Computed values

Calculations on hexagonal diamond tin (P6$_{3}$/mmc, hexagonal) with GFN1-xTB (tight binding) yield a lowest ω$_{opt}$(Γ) (< 0 if imaginary) of 22.19 cm-1.

With DFT-PBEsol, we obtain for WC-type MoN (P-6m2) a density of states within about 0.2 eV of the Fermi energy of 0.531 states/eV per atom and a mean Fermi velocity ⟨v$_{F}$⟩ of 6.425 10⁵ m/s.

Calculations on SnZr$_{2}$Hf$_{2}$Se$_{10}$ (R$\bar{3}$m, rhombohedral) with DFT (LDA) yield a density of states within about 0.4 eV of the Fermi energy of 0.338 states/eV per atom.

Calculations on Al$_{2}$YLaO$_{6}$ (I$\bar{4}$2m, tetragonal) with DFT-PBEsol yield a calculated lowest direct bandgap of 3.588 eV.

Calculations on a freestanding sheet of NbSSe with MACE-MPA-0 (machine-learned potential) (remark: without LO-TO splitting) yield a top zone-centre optical mode of 350 cm-1.

With DFT (r2SCAN), we obtain for Mo$_{3}$Hf$_{3}$C$_{2}$N$_{4}$ (P3m1, trigonal) a ΔH$_{f}$ of -0.79 eV atom⁻¹.

Calculations on RuHfBa$_{2}$O$_{6}$ (Fm$\bar{3}$m, cubic) (+0.75% uniaxial strain along [001]) with MACE-MPA-0 (machine-learned potential) yield an E$_{strained}$ − E$_{unstrained}$ of 0.561 meV atom⁻¹ and a stress along the uniaxial loading direction (positive for tension) of 1.685 GPa.

With DFT (LDA), we obtain for rhombohedral tungsten disulphide (+3.6% shear strain between [1-100] and [0001]) an E$_{strained}$ − E$_{unstrained}$ of 1.605 meV atom⁻¹ and a shear stress of 0.874 GPa.